Calculated properties

chlorine transfer from cyclo[CH(SiCl<sub>2</sub>)CHCHCHCH]* to the mixed Si–Ti-terminated C54-TiSi<sub>2</sub>(131) surface (axes a < b < c), giving cyclo[CH(SiCl)CHCHCHCH]* + Cl*
functional: harmonic transition-state theory on optB88-vdW//rev-vdW-DF2
remark: the same calculation in rev-vdW-DF2 missed its lab check on barriers; the saddle has no imaginary mode on a rigid slab; the barrier may be too low, as DFT didn't follow the whole path
log₁₀ of the forward rate constant k<sub>f</sub> (s⁻¹) at 200 °C: 11.7
log₁₀ of the forward rate constant k<sub>f</sub> (s⁻¹) at 300 °C: 11.9
log₁₀ of the forward rate constant k<sub>f</sub> (s⁻¹) at 400 °C: 12.1
log10 of the reverse rate constant in s⁻¹ at 300 °C, per site at unit coverages: 7.0

fragmentation of surface-bound Al(CH<sub>3</sub>)<sub>3</sub> into Al(CH<sub>3</sub>)<sub>2</sub> and CH<sub>3</sub> adsorbates on Al-terminated Al<sub>3</sub>Ta(110) after preadsorption of 8.6 × 10¹⁴ Cl atoms/cm², A = 1.4 nm²
functional: harmonic transition-state theory on optB88-vdW//rev-vdW-DF2
remark: the same calculation in rev-vdW-DF2 missed its lab check on clean surfaces' barriers; the surface itself rearranges; the layer rearranges into a lower form than its reference; the layer has a lower arrangement that the search missed; counts from the reactant's rearranged layer; the top may be too high, as its layer is in a higher form than the reactant's; may include a further rebuilding of the surface; only an estimate, as no saddle converged
log₁₀ of the forward rate constant k<sub>f</sub> (s⁻¹) at 200 °C: 2.3
log₁₀ of the forward rate constant k<sub>f</sub> (s⁻¹) at 300 °C: 3.8
log₁₀ of the forward rate constant k<sub>f</sub> (s⁻¹) at 400 °C: 4.9

reaction Ir(C2H4)2(acac)* → Ir(CH3C(O)CC(CH3)O)(C2H4)2* + H* on Ir(111) precovered with 11.2 Al per nm², 1.61 nm² cell, acac: acetylacetonate
functional: harmonic transition-state theory on optB88-vdW//rev-vdW-DF2
remark: the same calculation in rev-vdW-DF2 missed its lab check on clean surfaces' barriers; the surface itself rearranges; an adsorbed state may be short-lived; the barrier may be too high, as the path starts above the reactants' lowest state; the search may have missed a lower arrangement of the layer; may be too fast, as any rise to the separated fragments isn't counted
log₁₀ of the forward rate constant k<sub>f</sub> (s⁻¹) at 200 °C: -4.8
log₁₀ of the forward rate constant k<sub>f</sub> (s⁻¹) at 300 °C: -1.4
log₁₀ of the forward rate constant k<sub>f</sub> (s⁻¹) at 400 °C: 1.0

the reaction Hf(N(CH3)2)3Cp(NH)* → Hf(N(CH3)2)2Cp(NH)* + N(CH3)2* on Hf/N-terminated HfN(100)
functional: harmonic transition-state theory on rev-vdW-DF2
remark: this method missed its lab check on barriers
log₁₀ of the forward rate constant k<sub>f</sub> (s⁻¹) at 200 °C: 8.4
log₁₀ of the forward rate constant k<sub>f</sub> (s⁻¹) at 300 °C: 9.3
log₁₀ of the forward rate constant k<sub>f</sub> (s⁻¹) at 400 °C: 9.8
log10 of the reverse rate constant in s⁻¹ at 300 °C, per site at unit coverages: 4.2

the reaction CH3CH(CH3)OH* → CH3C(CH3)OH* + H* on Mo(110) precovered with 2.9 (CH3)3CN per nm², 1.75 nm² cell
functional: harmonic transition-state theory on r2SCAN+rVV10//rev-vdW-DF2
remark: the same calculation in rev-vdW-DF2 missed its lab check on clean surfaces' barriers; may be too fast, as any rise to the separated fragments isn't counted
log₁₀ of the forward rate constant k<sub>f</sub> (s⁻¹) at 200 °C: -0.3
log₁₀ of the forward rate constant k<sub>f</sub> (s⁻¹) at 300 °C: 1.8
log₁₀ of the forward rate constant k<sub>f</sub> (s⁻¹) at 400 °C: 3.3
log10 γ (reaction probability per gas-phase collision with the surface, no blocking by the layer, 300 °C): -10.3

cleavage of CH<sub>2</sub>C(CH)N* into CH<sub>2</sub>CCH* and N* on the Al/Cu-terminated (101) surface of θ-phase CuAl<sub>2</sub>
functional: harmonic transition-state theory on rev-vdW-DF2
remark: this method missed its lab check on barriers; the surface itself rearranges
log₁₀ of the forward rate constant k<sub>f</sub> (s⁻¹) at 200 °C: 3.7
log₁₀ of the forward rate constant k<sub>f</sub> (s⁻¹) at 300 °C: 5.5
log₁₀ of the forward rate constant k<sub>f</sub> (s⁻¹) at 400 °C: 6.8
log10 of the reverse rate constant in s⁻¹ at 300 °C, per site at unit coverages: 4.5

the reaction Ni(iPr-amd)2* → Ni(CH3CH(CH3)NC(CH3)NC(CH3)CH3)(iPr-amd)* + H* on Al/Ni-terminated NiAl(110) precovered with 4.9 C2H5 per nm², 1.64 nm² cell, iPr-amd: N,N'-diisopropylacetamidinate
functional: harmonic transition-state theory on RPBE//rev-vdW-DF2
remark: the barrier may be too high, as the path starts above the reactants' lowest state; may be too fast, as any rise to the separated fragments isn't counted; the reactant is unbound in this method, so this means little
log₁₀ of the forward rate constant k<sub>f</sub> (s⁻¹) at 200 °C: -13.3
log₁₀ of the forward rate constant k<sub>f</sub> (s⁻¹) at 300 °C: -8.9
log₁₀ of the forward rate constant k<sub>f</sub> (s⁻¹) at 400 °C: -5.7

reaction cyclo[C(CH)CHCHCHCH]* → cyclo[CCHCHCHCH]* + CH* on Si-terminated HfSi(210) (axes b < c < a)
functional: harmonic transition-state theory on optB88-vdW//rev-vdW-DF2
remark: the same calculation in rev-vdW-DF2 missed its lab check on barriers
log₁₀ of the forward rate constant k<sub>f</sub> (s⁻¹) at 200 °C: -3.4
log₁₀ of the forward rate constant k<sub>f</sub> (s⁻¹) at 300 °C: -0.4
log₁₀ of the forward rate constant k<sub>f</sub> (s⁻¹) at 400 °C: 1.6
log10 of the reverse rate constant in s⁻¹ at 300 °C, per site at unit coverages: -3.6